Simulation summary

crystal, case, functional, remark, result
"W adatom on a free-standing 1H-MoS2 monolayer with a single top-side S vacancy, biaxially stretched by 2%", where it lands from below, r2SCAN+rVV10, this method missed its lab check, height above the sheet's mid-plane -1.57 Å
"amorphous multicomponent oxide with In, Ga and Zn cations in a mole ratio of 1:1:4", "In atom (neighbours O at 2.08, 2.13, 2.14, 2.16 and 2.62 Å; nearest metal Zn at 3.02 Å; 2.49 Å from the defect) at interstitial H (charge +1; as a hydroxyl; nearest metals Zn at 2.3 Å, Zn at 2.4 Å, Zn at 2.4 Å, In at 2.5 Å and Zn at 2.6 Å)", HSE06 on r2SCAN geometries, "such values missed their lab check, which had only other elements; a learned potential made the glass; includes a lasting rearrangement of the glass", quadrupole coupling C_Q of ¹¹⁵In -228 MHz; field-gradient asymmetry η 0.73
"Si0.5Ge0.5(100)-(2×1), with one Cl on each dimer atom", "etch step (*Ge)GeCl3 + Cl(g) → *Ge• + GeCl4(g) (Cl• breaking the last Ge-Ge back bond; once the site has reacted with 2 Cl2), at a site where one Ge atom starts bonded to Cl at 2.17, Cl at 2.17, Cl at 2.18, Ge at 2.57 Å, 1.22 nm² cell", RPBE//r2SCAN+rVV10, not checked against measurements; includes the strain of a crowded layer; one random arrangement of the alloy, desorption energy of the gaseous product -0.21 eV
the gas-phase dissociative ionization e⁻ + MgS → Mg + S⁺ + 2 e⁻, -, B2GP-PLYP-D3(BJ)//ωB97X-D3(BJ), not checked against measurements, thermochemical threshold energy at 0 K 12.34 eV